S at the coincidence-site interface formed by Mo(110) and 3C-SiC(111) with Si termination, on the highest-compression Mo site, 1 solute per 0.84 nm², 6:5 surface-cell ratio, 19.5° in-plane rotation, SiC under 2.3% and 0.2% strain by DFT (r2SCAN) (remark: not checked against measurements; an idealized interface, with no sites tried inside the SiC) => solute segregation energy, referenced to a substitutional site in bulk Mo (negative values favour segregation) -0.80 eV
electron-induced dipolar dissociation of gaseous IrCl(NH2) into Cl⁻ and Ir(NH2)⁺ by CCSD(T)//ωB97X-D3(BJ) (remark: not checked against measurements; a ground state's spin is unsure; spin-contaminated) => thermochemical threshold E_th(0 K) 8.51 eV
thermal ALD of Mo3Si on Si-terminated Mo3Si(110) from Mo(C6H6)2, then SiH2I2, doses: 10 Pa for 2 s then 100 Pa for 10 s, with 5 s purges by a mean-field microkinetic model on rev-vdW-DF2 (worse than guessing on published processes) (remark: this model missed its lab check; the model has no sink for the precursor's carbon, so any that stays limits growth; no growth of Mo3Si, with solid SiC favoured; that may be false, as this functional puts deposition too far uphill) => net Mo growth per cycle at 300 °C 0.00 atoms/nm², net Si growth per cycle at 300 °C 0.00 atoms/nm²
Al on W's site in a stack of amorphous Al2O3 between W(110) electrodes with 6.2 more O per nm², in the electrode's outer plane at interface 1, at a site bonded to 2 O + 6 W, 8.8×10¹³ per cm² by DFT (r2SCAN) (remark: one site in one model; includes a wider rearrangement of the stack; another form of the defect shifts it differently; only its sign was checked against measurements) => change in the barrier to electrons at the gate electrode (positive when the effective work function goes up) 0.66 eV
HCOOH adsorbed on ethylbenzene-precovered Ru(0001) (1.3 PhEt/nm²), 1.59 nm² cell, PhEt: ethylbenzene by r²SCAN+rVV10//rev-vdW-DF2 (remark: the same calculation in rev-vdW-DF2 missed its lab check on clean surfaces) => adsorption energy E_ads (negative = bound) -0.89 eV
single Zn adatom on a free-standing pristine 1H-MoSe2 monolayer, at the first-order saddle point of the penetration path by r²SCAN+rVV10 => normal distance to the central plane of the 2D layer 1.96 Å, Bader partial charge of zinc 0.67 e, atomic moment of zinc by Hirshfeld analysis 0.01 μ_B, M_tot 0 μ_B, shortest Zn-Se distance 2.23 Å, shortest Zn-Mo distance 2.67 Å
a shorted capacitor of wurtzite Al0.75Sc0.25N (0001) between B-ended ZrB2(0001) electrodes, 8 cation planes thick, ordered alloy with zigzag chains of the rarer cation, AlB2-type ZrB2 strained to fit the film, abrupt single-domain model by PBEsol on r²SCAN+rVV10 geometries (remark: not checked against measurements) => internal electric field along the film normal (positive along the polarization) 6.3 MV/cm
perovskite CaTiO3 supercell of 8 formula units with 2 Ti replaced by Nb and 1 Ca removed, lowest-energy config. found, stress = 0, SG P1, pseudocubic a ≤ b ≤ c, single domain, 0 K, const. strain by DFT-PBEsol (remark: the same calculation in r2SCAN+rVV10 missed its lab check; the cell is polar, so this may be a frozen ferroelectric's response; r2SCAN+rVV10 overestimates undoped CaTiO3's permittivity) => differential permittivity along a averaged over fields from −1 to +1 MV/cm 130, P(1 MV/cm) − P(0) along a in the stiffer sense 11.33 μC/cm2, dielectric energy density under 1 MV/cm applied in the less polarizable sense along a 5.24 J/cm³, change in a-axis polarization from 0 to 1 MV/cm for the field polarity with the larger response 11.53 μC/cm2, volumetric energy density on charging to 1 MV cm⁻¹ in the dielectrically softer sense along a 5.68 J/cm³
ligand substitution [Hf(OH)2(H2O)6]²⁺ + C2H8O7P2 ⇄ [Hf(C2H6O7P2)(H2O)6]²⁺ + 2 H2O in aqueous medium, ligand, in any protonation state: 1-hydroxyethane-1,1-diphosphonate by ωB97M-V/C-PCM//B3LYP-D4 with no outer waters (remark: not checked against measurements, and ωB97M-V/SMD's mean absolute error on binding constants is 8.1 log units) => base-10 logarithm of the equilibrium constant at 25 °C 15.8
(Na, F) co-substituted perovskite SrTiO3 (1 Na on Sr sites and 1 F on O sites per 4 formula units), lowest-energy configuration found, zero stress, space group Cm, pseudocubic axes with a ≤ b ≤ c by DFT (LDA) (remark: not checked against measurements; the cell is polar, so this may be a frozen ferroelectric's response; omits the quantum motion that keeps real SrTiO3 non-polar; includes local shifts around the defects) => ionic polarisation (point-charge model, formal valences) 14.7 μC/cm2
amorphous hydrogenated silicon carbide (a-SiC:H) containing 42 at.% hydrogen (Si40C44H60 model), reaction Si-H + HF → Si-F + H2 of one molecule with one Si-H bond, at one 1.5 Å bond picked for a low product, with the attacked Si bonded to 1 H and 3 C, and the leaving H to 1 Si, with the molecule beside it, before it reacts by r²SCAN+rVV10 (remark: the glass is a bond-switching model) => distance between the attacked Si and the leaving H 1.53 Å, Si(attacked)–F(molecule) distance 3.49 Å, F–H distance (F from the molecule, H the transferred atom) 0.95 Å, internuclear distance r between the leaving and transferred H atoms 1.45 Å
gas-phase reaction SiCl3(CH2CH2CH3) + Si(NH2)4 → SiCl2(NH2)(CH2CH2CH3) + SiCl(NH2)3, second reactant: a molecular model of an amino group; surface modeled: silicon nitride by PW6B95-D3(BJ)//ωB97X-D3(BJ) (remark: not checked against measurements) => molar reaction enthalpy Δ_rH at T = 298 K -14.6 kJ mol⁻¹
reaction Cu(iPr-amd)* → Cu* + iPr-amd* on Al-terminated θ-CuAl2(001) precovered with 21.9 Cu per nm², 1.83 nm² cell, iPr-amd: N,N'-diisopropylacetamidinate by harmonic transition-state theory on RPBE//rev-vdW-DF2 (remark: the surface itself rearranges; the layer rearranges into a lower form than its reference; the saddle has no imaginary mode on a rigid slab; counts from the reactant's rearranged layer; the layer is metastable; may be too fast, as any rise to the separated fragments isn't counted) => log10 of the rate constant of the forward reaction in s⁻¹ at 200 °C 9.6, log10 of the rate constant of the forward reaction in s⁻¹ at 300 °C 10.1, log10 of the rate constant of the forward reaction in s⁻¹ at 400 °C 10.4
Hf (single atom) / free-standing pristine 1L 1T-PtS2 by r²SCAN+rVV10 (remark: this method missed its lab check) => binding energy at the most stable site, relative to the free atom (positive = bound) 8.40 eV, transition-state energy for penetration relative to the free atom -5.37 eV, energy at the most stable site relative to bulk Hf -1.72 eV, formation energy of the pass-through transition state, referenced to bulk Hf 1.32 eV
non-crystalline In–Ga–Zn oxide with [In]:[Ga]:[Zn] = 5:1:3, Zn atom (with a share of the trapped electrons; neighbours O at 2.03, 2.03 and 2.07 Å; nearest metal In at 2.62 Å; 2.39 Å from the defect) at interstitial H (charge -1; as a hydroxyl; nearest metals Zn at 2.4 Å, In at 2.6 Å, Zn at 2.6 Å, In at 2.7 Å and Zn at 2.9 Å) by r²SCAN ΔSCF (remark: not checked against measurements; a learned potential made the glass; it may ionize in a larger cell; metals trap two of the electrons, and in HSE06 such forms are almost never as stable as charge +1; includes a lasting rearrangement of the glass; without the cell's charged background, about 0.2 eV higher per unit of positive charge) => core-electron binding energy shift ΔCEBE of Zn 2p from the Zn mean in the defect-free film 0.11 eV
reaction Co(tmeda)Cl2* → Co(CH3N(CH3)CH2CHN(CH3)CH3)Cl2* + H* on Si-terminated CoSi2(111), tmeda: tetramethylethylenediamine by optB88-vdW//rev-vdW-DF2 (remark: this method puts whole depositions too far uphill; a bond is so stretched that an adsorbate may be little more than its pieces) => energy of reaction with all species adsorbed separately -0.38 eV
the fcc Cu(111) / CsCl-type RuSi(110) junction, listed from the bottom up, matched at 20:9 surface cells, strained by up to 1.1%, each crystal's close-packed rows turned from the last one's by 14° by PBEsol + Landauer transport (remark: the same calculation in r2SCAN missed its lab check on sharp joins of pure metals; an idealized interface) => area-normalized resistance 3.29 fΩ m², mean electron reflection probability for incidence from the lower Cu 81.5 %, mean R for electrons entering the interface from the upper RuSi 54.2 %, Landauer conductance per unit area 0.2062 ×10¹⁵ S/m²
low-density a-InGaZnO4 (ρ = 4.75 g/cm³), O atom (bonded to 2 In and 1 Ga; 3.35 Å from the defect) at interstitial H (charge +1; as a hydroxyl; nearest metals Ga at 2.3 Å, Ga at 2.6 Å, In at 2.7 Å, Ga at 2.9 Å and Ga at 3.1 Å) by HSE06 on r²SCAN geometries (remark: such values missed their lab check; a learned potential made the glass; includes a lasting rearrangement of the glass) => ¹⁷O NMR quadrupolar coupling parameter C_Q 6.41 MHz
amorphous HfO2 with 6.7 OH per nm², reaction OH* + BuNH2 → C4H10N* + H2O (BuNH2 = butylamine), 1.19 nm² cell by HSE06-D3(BJ)//r²SCAN+rVV10 (remark: not checked against measurements; one patch of a glass that a learned potential made) => adsorbed-product state energy with respect to the isolated reactants -0.46 eV, net reaction energy with reactants and products at infinite separation 0.40 eV, desorption energy E_des of the gas-phase product 0.86 eV
reaction AlH(CH3)2Cl* + CoCl* → AlH(CH3)Cl* + Co(CH3)Cl* on the Al/Co-terminated CoAl(110) surface by harmonic transition-state theory on rev-vdW-DF2 (remark: this method missed its lab check on barriers; only an estimate, as no saddle converged; further bonds break past the saddle) => log₁₀(k_−1/s⁻¹), reverse step, per site with θ = 1 for each reacting adsorbate, T = 300 °C 4.4
a-SiO2 (4.1 F/nm²), etch step (*O)SiF3 + CH3F(g) → *OCH3 + SiF4(g) (CH3F breaking the last Si-O back bond; once the site has reacted with 1 HF), initial d(Si-F) = 1.56, 1.57, 1.57 Å and d(Si-O) = 1.61 Å at the reacting Si, 1.61 Å bond broken, cell area 1.45 nm² by HSE06-D3(BJ)//r²SCAN+rVV10 with a CCSD(T) cluster correction (remark: not checked against measurements; one patch of a glass that a learned potential made; one site of one small amorphous model; the surface is metastable, as it has a lower form) => initial-state adsorption energy E_ad (negative for binding) -0.15 eV, reaction energy ΔE_r (free reactants → free products) -0.07 eV, reaction energy ΔE_r (free reactants to adsorbed products, desorption excluded) -0.44 eV
elementary step HCHO* + * → CH2* + O* on NiSi2(111) with Si termination by r²SCAN+rVV10//rev-vdW-DF2 (remark: not checked against measurements) => energy of reaction with all species adsorbed separately 0.13 eV
freestanding anatase (I41/amd) TiO2 (001) slab with 6 cation layers, lateral cell dimensions optimized, as-cut areas used, no adsorbates by r²SCAN+rVV10 (remark: this method missed its lab check) => percent change in the distance between cation planes 1 and 2 with respect to the bulk (counting inward from each surface and averaging the two) -1.0 %, percent change in the distance between cation planes 2 and 3 with respect to the bulk (counting inward from each surface and averaging the two) 11.8 %, percent change in the distance between cation planes 3 and 4 with respect to the bulk (counting inward from each surface and averaging the two) 0.8 %
the reaction Al(N(CH3)2)2* + TiCpCl3* → Al(N(CH3)2)2Cl* + TiCpCl2* on Al-terminated γ-TiAl(110) by r²SCAN+rVV10//rev-vdW-DF2 (remark: this method puts whole depositions too far uphill; the energy of spin polarization is rev-vdW-DF2's; the slab's lower magnetic state isn't used) => energy of reaction with all species adsorbed separately -1.31 eV
fluorinated (111) facet of bixbyite-phase Y2O3 with 3.1 bridge-bonded F per nm², etch step HF(g) → F (on 3 Y) + H (on 1 O) (HF splitting its H-F bond, starting over Y and O), A_cell = 1.94 nm² by r²SCAN+rVV10 (remark: charges from the smooth valence density) => total Bader charge of the gas-derived atoms in the adsorbed product state -0.22 e
CH3C(CH3)NH adsorbed on the Rh(111) surface by r²SCAN+rVV10//rev-vdW-DF2 (remark: the same calculation in rev-vdW-DF2 missed its lab check; the slab's lower magnetic state isn't used) => adsorption energy E_ads (negative = bound) -1.89 eV, E_form (ref. CH4(g), NH3(g), H2(g)) 1.63 eV
clean W(110), reaction [S]* + Mo(NMe2)4 → NMe2* + [S]Mo(NMe2)3* (Mo(NMe2)4 = tetrakis(dimethylamido)molybdenum) at a full inhibitor layer of butanethiol (bound by BuSH → C4H9* + S* + ½ H2; 2.7 per nm²), in-plane cell area 1.48 nm² by r²SCAN+rVV10 (remark: not checked against measurements) => adsorbed-product state energy with respect to the isolated reactants -0.72 eV, net reaction energy with reactants and products at infinite separation 1.67 eV
[Zr(C2F3O2)(OH)3(H2O)2] in aqueous solution, distorted octahedral, singlet, ligand bound by 1 carboxyl O; ligand, in any protonation state: trifluoroacetate by ωB97M-V/SMD//B3LYP-D4 with no outer waters => HOMO eigenvalue -10.897 eV, E_LUMO (possibly a diffuse state) 0.579 eV, implicit-solvent free energy of solvation -163.5 kJ mol⁻¹, molecular electric dipole moment 10.90 D
Si-H cleavage by HF2⁻(aq) in Si(OH)2F-H, plus 3 explicit H2O, etchant conc. 1 M, proceeding associatively by ωB97M-V/SMD//B3LYP-D4 (remark: this method missed its lab check; the change with temperature is unreliable) => Gibbs free energy of activation ΔG‡ at 80 °C for the greatest climb from the reactants or any previously reached minimum 64.6 kJ mol⁻¹, common logarithm of the transition-state theory (TST) rate per bond per second in 1 molar etchant at 80 °C 3.3
La3Ni4Ga2 (C2/m), r2SCAN-relaxed structure, b < c < a by PBEsol + Boltzmann transport with a constant mean free path (remark: the same calculation in r2SCAN missed its lab check) => effective carrier density derived from the magnitude of the averaged Hall coefficient at 295 K 4.43 ×10²² cm⁻³, μ_H(295 K) per nm of mean free path 0.802 cm²/(V s)
PH3 neutral loss (BCl2(PH3)⁻ → BCl2⁻, gas phase) by ωB97M-V//ωB97X-D3(BJ) (remark: not checked against measurements) => dissociation energy at 0 K 0.38 eV
the gas-phase reaction InCl2(NEt2) → InCl2 + NEt2 by a collision-limit estimate on ωB97M-V//PBE0-D3(BJ) (remark: not checked against measurements) => log10 of an upper bound on the high-pressure rate constant in s⁻¹ at 200 °C -6.3, log10 of an upper bound on the high-pressure rate constant in s⁻¹ at 300 °C -1.8, log10 of an upper bound on the high-pressure rate constant in s⁻¹ at 400 °C 1.4